Simulation summary

Cu (copper) in Fm-3m, substitutional Mo-Cl pair (both on Cu sites), 108-site supercell, 2.44 Å apart, on lattice sites 2.53 Å apart, sharing 4 host neighbours
functional: r2SCAN
d_min(Cl-Cu): 2.55 Å
off-centre shift of chlorine relative to its lattice site: 0.07 Å